{"compound": "BaAg3Cd2", "space_group": "P6/mmm", "system": "(11-21) facet", "method": "r2SCAN meta-GGA", "work function [eV]": 3.28}
{"compound": "MoPt2-type WPt2", "system": "(013) facet", "method": "r2SCAN meta-GGA", "work function [eV]": 5.26}
{"compound": "La2Ir2Si", "space_group": "C2/c", "system": "(100) facet", "method": "DFT-LDA", "work function [eV]": 2.90}
{"compound": "Y4In2O", "space_group": "P2_1/m", "system": "(10-1) facet", "method": "r2SCAN+rVV10", "work function [eV]": 3.54}
{"compound": "CeCoGa", "space_group": "C2/m", "system": "(20-1) facet, spin polarisation off", "method": "r2SCAN meta-GGA", "work function [eV]": 2.45}
{"compound": "Pd6Te", "space_group": "R-3m", "system": "(0001) surface", "method": "r2SCAN meta-GGA", "work function [eV]": 4.70}
{"compound": "Pd7Se4", "space_group": "P21212", "system": "(001) surface", "method": "r2SCAN+rVV10", "work function [eV]": 5.12}
{"compound": "ScZr2Sb", "space_group": "P4_2/mmc", "system": "(112) facet", "method": "r2SCAN+rVV10", "work function [eV]": 3.49}